DFT results

orthorhombic nickel monosilicide (space group Pmmn, orthorhombic), tin dopant on a silicon site (SnSi), 1 in 16
functional: HSE03
remark: doubtful: the cells may differ in a second way, such as a distortion that only some of them made, so their differences needn't come from the stated change
average DOS within approximately ±0.4 eV of the Fermi level: 0.242 states/eV per atom

tetragonal BaYAu2 (space group P4/mmm, tetragonal)
functional: r2SCAN
average DOS within approximately ±0.4 eV of the Fermi level: 0.731 states/eV per atom

monoclinic WAl5 (space group C2/c, monoclinic), tantalum dopant on a tungsten site (TaW), 1 in 6
functional: SG4
average DOS within approximately ±0.4 eV of the Fermi level: 0.240 states/eV per atom

trigonal Ca2Pd6Sb3 (space group P31m, trigonal)
functional: HSE06
average DOS within approximately ±0.4 eV of the Fermi level: 0.242 states/eV per atom

hexagonal MoMnGaC (space group P6_3mc, hexagonal), neutral molybdenum vacancy (VMo), 32-atom cell
functional: MS-PBEl
average DOS within approximately ±0.4 eV of the Fermi level: 0.407 states/eV per atom
spin polarisation of the electronic states near the Fermi level: -36.63 %
total magnetic moment per cell: 17.46 Bohr magnetons
maximum site-projected spin moment: 2.616 Bohr magnetons

cubic RhPdCuIn (space group F-43m, cubic), zinc dopant on an indium site (ZnIn), 12.5% Zn
functional: r2SCAN+SOC
average DOS within approximately ±0.4 eV of the Fermi level: 0.405 states/eV per atom

monoclinic La4CuPdSn8 (space group Cm, monoclinic)
functional: PBEsol
average DOS within approximately ±0.4 eV of the Fermi level: 0.403 states/eV per atom
alloy formation enthalpy from the Amm2 parent compounds La2CuSn4 and La2PdSn4: -2.355 meV atom⁻¹

tetragonal Ti2CrCN2 (space group I4mm, tetragonal), neutral nitrogen self-interstitial (N_{i}), 30-atom cell
functional: HSE06
remark: not the ground state
average DOS within approximately ±0.4 eV of the Fermi level: 0.139 states/eV per atom
spin polarisation of the electronic states near the Fermi level: -53.20 %
total magnetic moment per cell: 12.42 Bohr magnetons
maximum site-projected spin moment: 2.469 Bohr magnetons